CSi5 (R32), ε_biax = +0.5% in the (0001) plane by DFT-r2SCAN => strain energy per atom 0.774 meV atom⁻¹, mean in-plane stress σ∥ (positive = tensile) 1.537 GPa
Ba2Bi2O5 (P21/c) by DFT-r2SCAN => calculated band gap 2.30 eV
PdPtSi2 (P4mm) by DFT (LDA) => DOS within ~0.2 eV of EF 0.175 states/eV per atom, Fermi-surface average of vF 7.686 10⁵ m/s
PdPt5V4 (P4/mmm) by PET-MAD-S 1.6 (machine-learned potential) => lowest optical-branch frequency at the BZ center (negative for an imaginary mode) 42.30 cm-1
PdPt5 (C2/m), -2.25% axial strain along [010] at fixed cross-section by DFT-r2SCAN => DOS within ~0.2 eV of EF 1.647 states/eV per atom, strain energy per atom 9.233 meV atom⁻¹, uniaxial normal stress (compression negative) -9.450 GPa
As4HfNi3PdZr2 (Pm) by DFT-r2SCAN => DOS within ~0.4 eV of EF 0.313 states/eV per atom
Ti2VS4Te2 (P3m1) by r²SCAN+D3(BJ) => DOS within ~0.2 eV of EF 0.488 states/eV per atom, electron spin polarization in an energy window around EF -17.94 %, highest spin moment of any atom 1.225 μB
GaPd4Pt4 (I4/mmm) by MACE-MPA-0 (machine-learned potential) => Voigt–Reuss–Hill shear modulus 54.55 GPa, aggregate Young's modulus Y (VRH) 150.0 GPa, C11 278.2 GPa, C12 136.9 GPa, C13 180.5 GPa, C33 240.4 GPa
ordered In0.5Al0.5As0.5Sb0.5 (P4/mmm) by OFR2 => volume 23.0 Å³ per atom
D019 Fe3Ga, ε_biax = -1% in the (0001) plane by DFT-r2SCAN => electron spin polarization in an energy window around EF -36.34 %, highest spin moment of any atom 2.496 μB; vs experiment: unstrained Fe3Ga (Fm-3m): ordered moment = 1.5 μB (for Fe, 298 K, site A)
FePd4Sc5 (P4/mmm) by SevenNet-l3i5 (machine-learned potential) => E_form -0.77 eV atom⁻¹
LiS (P63/mmc), +1.5% biaxial strain in the (0001) plane by DFT (LDA) => average electron effective mass 0.51 mₑ